r2SCAN meta-GGA predicts that FeIr4Zn2Ge (space group P4/mmm, no. 123) has a d_NN(Ir–Ge) of 2.59 Å, a d_NN(Ir–Zn) of 2.59 Å and a d_NN(Fe–Ir) of 2.62 Å.
r2SCAN meta-GGA predicts that Sr4LaMg5 (space group P4/mmm, no. 123) has a heat of formation of -0.06 eV/atom.